- In$_2$TeSe (Cm, No. 8), free-standing 2D crystal, thickness of 4 layers: DFT (LDA) mean electron mass 0.25 electron masses
- Zn$_2$Cd$_4$Se$_3$STe$_2$ (Cm, No. 8): DFT-r2SCAN (remark: doubtful: it includes the strain energy of another functional's geometry) energy of formation -0.64 eV per atom
- Nb$_2$Ti (I4/mmm, No. 139): HSEsol calculated band gap 0.00 eV
- TiBrClI (P2$_1$/m, No. 11): rev-vdW-DF2 (remark: doubtful: the cell's symmetry or starting geometry may have kept it from a lower structure) density of states within about 0.4 eV of the Fermi level 1.075 states/eV per atom, spin polarisation near the Fermi level 18.84 %, largest spin moment on one atom 0.135 μB
- VTiO$_4$ (P2$_1$2$_1$2$_1$, No. 19): PBEsol+DMFT calculated band gap 0.31 eV
- Sc2InGa4AlAs8 (Pm): DFT (LDA) (remark: doubtful: it includes the strain energy of another functional's geometry) energy of mixing from In3Ga4AlAs8 and Sc3Ga4AlAs8 in the Pm structure 7.641 meV/atom
- CrLa$_3$BeS$_7$ (P6$_3$, No. 173), $\mathrm{O_{i}}^{×}$ defect, simulation box of 24 atoms: r²SCAN+rVV10 (remark: not the ground state) net spin moment of the cell 6 μB, largest spin moment on one atom 2.855 μB
- Nb14WPt (Cmmm), neutral C interstitial, 32-atom cell: DFT-PBEsol density of states within about 0.4 eV of the Fermi level 0.895 states/eV per atom